Computed values

* Cu (Fm-3m), Al-S pair (Al on Cu's site and S on Cu's site), 108-site supercell, 2.83 Å apart, on lattice sites 2.53 Å apart, sharing 4 host neighbours: r2SCAN (remark: this method missed its lab check on indium's pairs in Cu and Ag) pair binding energy (positive when binding is favorable) -0.112 eV
* lone Ag adatom on stepped Co(0001) at the B step (triangular microfacet): r2SCAN+rVV10 (remark: this method missed its lab check on barriers) terrace migration energy for hopping, upper terrace 0.023 eV, hop barrier for an adatom attached at the step's foot, moving along the step 0.221 eV, energy barrier for an adatom at the upper step edge to hop down to the lower terrace 0.452 eV, EES (hopping), descent saddle relative to terrace saddle 0.445 eV, step-descent barrier by exchange, from the upper step edge 0.318 eV, additional step-edge barrier for exchange descent, taken as descent saddle energy minus terrace saddle energy 0.311 eV
* gaseous TeOCl2⁺, doublet, cation of: dichlorooxotellurium: ωB97X-D3(BJ) vibrational zero-point energy 0.126 eV
* amorphous TiO2 with 4.1 OH per nm², MoCl5 adsorbed on a full inhibitor layer of acetylacetone (enol) (bound by Hacac + OH* → C5H7O2* + H2O; 2.0 per nm²), 1.46 nm² cell: optB88-vdW//r2SCAN+rVV10 (remark: not checked against measurements; includes a rearrangement of the surface; one patch of a glass that a learned potential made) adsorption energy for molecular (undissociated) adsorption, negative if favorable -1.10 eV
* a-GaZnO (Ga:Zn = 1:2), O atom (bonded to 2 Ga and 1 Zn; to 2 Ga and 2 Zn without the defect; 3.98 Å from the defect) at interstitial H (charge +1; as a hydroxyl; nearest metals Zn at 2.3 Å, Zn at 2.4 Å, Ga at 2.5 Å, Zn at 2.5 Å and Zn at 2.6 Å): r2SCAN (remark: not checked against measurements; a learned potential made the glass; without the cell's charged background, about 0.2 eV higher per unit of positive charge; with the core hole its sign may differ) initial-state chemical shift of the O 1s binding energy from its mean in the defect-free film 0.35 eV, initial-state O 1s core-level shift (CLS) from the same atom's binding energy in the pristine structure 0.04 eV
* amorphous multicomponent oxide with In, Ga and Zn cations in a mole ratio of 1:1:4, In atom (bonded to 5 O; 3.25 Å from the defect) at interstitial H (charge +1; as a hydroxyl; nearest metals Zn at 2.3 Å, Ga at 2.4 Å, Ga at 2.7 Å, Zn at 2.8 Å and Zn at 3.2 Å): r2SCAN (remark: such values missed their lab check, which had only other elements; a learned potential made the glass; includes a lasting rearrangement of the glass) ¹¹⁵In quadrupole coupling C_Q (eQV_zz/h) 287 MHz, quadrupole asymmetry parameter η 0.69
* gas-phase dissociation WPhCl5⁺ → WCl5 + Ph⁺: ωB97M-V//ωB97X-D3(BJ) (remark: not checked against measurements; far from the other functionals) dissociation energy at 0 K 0.69 eV
* amorphous Ta2O5 with 4.7 OH per nm², reaction Hf(NMe2)4 → Hf(NMe2)3* + NMe2* (Hf(NMe2)4 = tetrakis(dimethylamido)hafnium), 1.27 nm² cell: ωB97M-V//r2SCAN+rVV10 (remark: r2SCAN+rVV10 missed its lab check on barriers; crowded by its periodic images; one patch of a glass that a learned potential made; the slab has a lower form) transition-state energy relative to the adsorbed state 0.30 eV, ΔETS (vs. separated reactants) -2.00 eV